Crystal & Space group & Functional & Remark & Formation energy [eV per atom] \\
\hline
Cu1 In1 Sn1 & R3m, No. 160 & GGA-PBEsol & - & 0.12 \\
gallium bismuthide (GaBi) & Pm-3m, No. 221 & SCAN & - & 0.23 \\
C4 Ta1 W2 Zr1 & C2/m, No. 12 & GGA-PBEsol & - & -0.39 \\
Co3 Fe3 Pd2 & P3m1, No. 156 & HSE & doubtful: it includes the strain energy of another functional's geometry & -0.06 \\
As1 Fe1 Ti1 & P-62m, No. 189 & WC & doubtful: it includes the strain energy of another functional's geometry & -0.75 \\
F5 Lu1 Sr1 & C2/c, No. 15 & r²SCAN & - & -4.37 \\
silicon monoselenide (SiSe) & Cmc2₁, No. 36 & RPA@r2SCAN & - & -0.35 \\
W2Sn3S6Se4 & P3m1 & MACE-MPA-0 (machine-learned potential) & doubtful: it includes the strain energy of another functional's geometry & -0.29 \\
Al3 Sc2 Ti2 W1 & I-4m2, No. 119 & HSE & - & -0.33 \\
Ga2Al4Sb3As3 & P3m1 & r²SCAN & - & -0.37 \\
Cu7 Sn1 & Fm-3m, No. 225 & rSCAN & - & 0.05 \\
C₄H₃ClN₂ & P2₁/c, No. 14 & rVV10 & - & -0.04 \\
Hg2 S1 Sn2 Te3 & Pmmm, No. 47 & GGA-PBEsol & - & -0.21 \\
Cd2 Hg2 S1 Te3 & R3m, No. 160 & mBEEF & doubtful: it includes the strain energy of another functional's geometry & -0.37 \\
Cu5 Ir2 Ni1 & C2/m, No. 12 & GGA-PBEsol & - & 0.15 \\
GaB2NP2 & P3m1 & r²SCAN & - & -0.51 \\